Simulation summary

crystal & space group & system & expt. & functional & remark & result \\
\hline
Al3Y2BN6 & Cm & - & - & SevenNet-0 (machine-learned potential) & - & formation enthalpy -1.15 eV atom⁻¹ \\
WVO4 & I-4m2 & - & - & WC & - & electronic density of states near the Fermi level (within about 0.2 eV) 0.536 states/eV per atom; near-E_F spin polarization 73.79 %; maximum local spin moment 1.938 μB \\
Ba3FeO4F & I4/mcm & - & - & PBE+U & - & volume 17.6 Å³ per atom \\
ordered In0.5Ga0.5N & P3m1 & -1.5% uniaxial deformation along [11-20] & - & PBEsol+D3(BJ) & - & volume 13.3 Å³ per atom \\
Ge2SSe & - & sheet & - & PBE & doubtful & E_vac − E_CBM 3.26 eV \\
β-GaS & P63/mmc & +2% biaxial strain in the (0001) plane & unstrained GaS (β, P63/mmc): highest zone-centre phonon 359.9 cm⁻¹ (298 K, A1g mode, Raman) & MACE-MPA-0+D3(BJ) (machine-learned potential) & without LO-TO splitting & highest Γ-point phonon frequency 340 cm⁻¹ \\
SrBa2SeO6 & R-3 & - & - & PBEsol & - & electron band mass 0.49 m_0 \\
Zr2HfN3 & P-3m1 & -1% biaxial strain parallel to (0001) & - & PBE & - & electronic density of states near the Fermi level (within about 0.4 eV) 0.328 states/eV per atom; E(ε) − E(0) 3.259 meV/atom; half-trace of the in-plane stress tensor (compression negative) -4.356 GPa \\